DFT results

Within ωB97M-V/SMD//B3LYP-D4, the aqueous oxidation of the Si-H bond of SiH(GeH3)2-H (a SiGe cluster model) by H2O2 with NH3 (3 further explicit waters, etchant at 1 mol/L, its parts already together, multistep oxidation) (remark: this method missed its lab check) is found to have an electronic energy of the reactant complex relative to the separated reactants of -27.4 kJ/mol, an electronic energy of the first transition state relative to the separated reactants (Si-O forms and H transfer) of -0.1 kJ/mol, an electronic energy of the intermediate relative to the separated reactants (adduct) of -11.9 kJ/mol, an electronic energy of the second transition state relative to the separated reactants (H-O forms, Si-H breaks and O-O breaks) of 59.5 kJ/mol and an electronic energy of the product complex relative to the separated reactants of -448.2 kJ/mol.